crystal, space group, case, functional, remark, result
CoNi₃Ge₂Si₂, Pm, (001)-plane biaxial strain: +1.5%, DFT (PBEsol), -, unit-cell parameter a 5.371 Å; unit-cell edge length b 3.307 Å; c lattice constant 5.639 Å; ρ 7.235 g/cm^3; nearest-neighbor distance averaged over all atoms 2.298 Å; minimum distance from Ge to its nearest neighbors 2.328 Å
KCoFeF₆, P321, -, PBE+U, -, formation energy from the elements -2.7 eV atom⁻¹
ordered Cd₀.₇₅Zn₀.₂₅Se, P3m1, -, PET-OMat-S (machine-learned potential), without LO-TO splitting, ω_max(Γ) 208 cm⁻¹
HfZrTiTe₆, P3m1, (0001)-plane biaxial strain: +1.5%, PBE+D3(BJ), -, calculated VBM–CBM gap 0.0 eV
Ag₂AuSn, Pmm2, -, DFT (PBEsol), -, average DOS within approximately ±0.2 eV of the Fermi level 0.276 states/eV per atom
Ge2SiN4, Cc, +2.25% shear strain between [010] and [001], DFT (PBEsol), -, average electron effective mass 0.30 m0
Ga₂S₂Te, I4₁md, (001)-plane biaxial strain: +2.4%, DFT-LDA, doubtful, hole effective mass (harmonic mean over directions) 1.842 m0
NiAs-type nickel bismuthide, -, uniaxially strained by +1% along [0001], r2SCAN meta-GGA, -, average strain perpendicular to the loading direction -0.370 %
MgCd₅Se₃Te₃, P3m1, "uniaxial [0001] strain of +1%, laterally clamped", DFT (PBEsol), doubtful: the gap is so narrow that the bands may be inverted, hole effective mass (harmonic mean over directions) 0.167 m0
InB3N2P2, P3m1, -, rev-vdW-DF2, -, cell volume per atom 14 Å³ per atom
ordered W₁.₅Mo₀.₅IrCu, Pm, (010)-plane biaxial strain: -3%, r2SCAN meta-GGA, -, average DOS within approximately ±0.2 eV of the Fermi level 0.636 states/eV per atom; energy relative to the unstrained structure 51.82 meV/atom; direction-averaged in-plane stress σ_ip (positive for tension) -20.30 GPa
Hf3TiSe8, Pmm2, -, DFT (PBE), -, lowest zone-centre optic mode frequency (negative when imaginary) 28.12 cm⁻¹
CuZr, Cm, +3% biaxial (010) strain at constant perpendicular cell length, DFT (PBEsol), -, average DOS within approximately ±0.2 eV of the Fermi level 1.041 states/eV per atom; energy relative to the unstrained structure 24.85 meV/atom; direction-averaged in-plane stress σ_ip (positive for tension) 7.283 GPa
BiSbSe₃, Immm, -, DFT-LDA, -, formation energy from the elements -0.1 eV atom⁻¹
δ′-dititanium nitride, I4₁/amd, (001)-plane biaxial strain: +3%, r2SCAN meta-GGA, -, calculated VBM–CBM gap 0.0 eV
NiAgIn4, I422, -, SevenNet-0 (machine-learned potential), without LO-TO splitting, ω_max(Γ) 146 cm⁻¹